Calculated properties

| Compound | Space group | Case | Method | Remark | Electron affinity [eV] |
|---|---|---|---|---|---|
| ordered Cd₀.₅Hg₀.₅S(100) surface | Pna2₁, No. 33 | 10.8 Å thin film | r2SCAN | - | 4.7 |
| Ba2HfOS3 | Immm | (010) surface, 10.0 Å film | PBEsol | - | 2.7 |
| ordered Si₀.₅Ge₀.₅(001) surface | C2/m, No. 12 | slab thickness 6.7 Å, H-passivated | PBEsol | doubtful: the cell's symmetry or starting geometry may have kept it from a lower structure | 3.5 |
| BaCeN₂(112̄0) surface | P6₃/mmc, No. 194 | 7.3 Å thin film | r2SCAN | - | 1.0 |
| PtTeCl₂ | P1̄, No. 2 | 2D form, number of layers: 4 | rVV10 | - | 5.9 |
| AlSiP₃(100) surface | Pnma, No. 62 | 11.7 Å thin film | WC | doubtful: the cells may differ in a second way, such as a distortion that only some of them made, so their differences needn't come from the stated change | 4.9 |
| Sr₂GdO₄(010) surface | Pbam, No. 55 | 10.0 Å thin film | HSE06 | doubtful | 4.0 |
| FrCuO | Cmcm | (100) surface, 12.2 Å film | HISS+SOC | - | 1.3 |